First-principles data

MACE-MPA-0 (machine-learned potential) run on orthorhombic intermetallic PtCu4 (Immm, orthorhombic), (001)-oriented surface, 13.2 Å film finished: surface formation energy = 1.62 J/m^2
PBEsol run on ThMn2Ge2 (I4/mmm), (100) surface, 4.0 Å film finished: surface formation energy = 1.89 J/m^2
r²SCAN run on ε-FeSi (P213), (001) surface, 6.7 Å film (remark: doubtful) finished: surface formation energy = 2.72 J/m^2
PET-OMat-S (machine-learned potential) run on B11 ZrAg (P4/nmm), (100) surface, 3.4 Å film finished: surface formation energy = 1.48 J/m^2
revPBE+D3(BJ) run on rock-salt indium mononitride, (110)-oriented surface, 8.2 Å film (remark: doubtful: it includes the strain energy of another functional's geometry) finished: surface formation energy = 2.10 J/m^2
PBEsol run on orthorhombic hafnium zirconium nitride (HfZr2N3) (Immm, orthorhombic), (010)-oriented surface, 9.1 Å film finished: surface formation energy = 1.70 J/m^2
EAM (force field) run on CsCl-type TiFe, (110)-oriented surface, 10.3 Å film finished: surface formation energy = 1.79 J/m^2
PET-OMat-S (machine-learned potential) run on AgGaSeTe (P3m1), (11-20) surface, 9.6 Å film finished: surface formation energy = -0.37 J/m^2
vdW-DF run on trigonal MoSiC2 (P3m1, trigonal), (11-20)-oriented surface, 4.7 Å film (remark: doubtful: it includes the strain energy of another functional's geometry) finished: surface formation energy = 1.93 J/m^2
MACE-MPA-0 (machine-learned potential) run on rhombohedral mercury tin nitride (HgSnN2) (R3m, rhombohedral), (11-20)-oriented surface, 5.4 Å film finished: surface formation energy = 0.68 J/m^2
PET-OMat-S (machine-learned potential) run on orthorhombic Ga3Sb2P (Imm2, orthorhombic), (010)-oriented surface, 6.2 Å film finished: surface formation energy = 0.48 J/m^2
r²SCAN run on AuCu3-type LaBi3, (111)-oriented surface, 8.7 Å film (remark: doubtful: it includes the strain energy of another functional's geometry) finished: surface formation energy = 0.40 J/m^2
MACE-MPA-0 (machine-learned potential) run on monoclinic Sc4O3Se2S (C2, monoclinic), (100)-oriented surface, 17.5 Å film (remark: doubtful: the cells may differ in a second way, such as a distortion that only some of them made, so their differences needn't come from the stated change) finished: surface formation energy = -0.25 J/m^2
rVV10 run on tetragonal ordered Zr0.5Ti0.5N (P4/mmm, tetragonal), (110)-oriented surface, 4.5 Å film (remark: doubtful: it includes the strain energy of another functional's geometry) finished: surface formation energy = 1.54 J/m^2
r²SCAN run on AlB2-type NbB2 (P6/mmm), (10-11) surface, 8.3 Å film finished: surface formation energy = 1.86 J/m^2
PBEsol run on β-trigermanium tetranitride, (0001)-oriented surface, 4.6 Å film finished: surface formation energy = 2.23 J/m^2
WC run on monoclinic ordered Hf0.5Ti0.5O2 (P2_1/m, monoclinic), (010)-oriented surface, 5.5 Å film (remark: doubtful: it includes the strain energy of another functional's geometry) finished: surface formation energy = 1.16 J/m^2
PBE run on Ga3AlN4 (Cm), (010) surface, 8.0 Å film finished: surface formation energy = 1.78 J/m^2
MACE-MPA-0 (machine-learned potential) run on orthorhombic LaScO3 (Pnma), (001) surface, 5.6 Å film finished: surface formation energy = 1.09 J/m^2
LDA run on scheelite-type lead tungsten oxide, (001)-oriented surface, 11.6 Å film finished: surface formation energy = 0.41 J/m^2
MACE-MPA-0 (machine-learned potential) run on hexagonal Sc2CO (P-6m2, hexagonal), (11-20)-oriented surface, 7.5 Å film finished: surface formation energy = 1.40 J/m^2
PBE run on cubic hafnium(IV) telluride (HfTe2) (Fd-3m, cubic), (001)-oriented surface, 14.1 Å film (remark: doubtful: it includes the strain energy of another functional's geometry) finished: surface formation energy = 0.34 J/m^2
SevenNet-0 (machine-learned potential) run on Si2CGe (Pmn21), (100) surface, 6.5 Å film finished: surface formation energy = 0.77 J/m^2
PBE run on FeSi-type manganese silicide, (001)-oriented surface, 4.5 Å film finished: surface formation energy = 2.00 J/m^2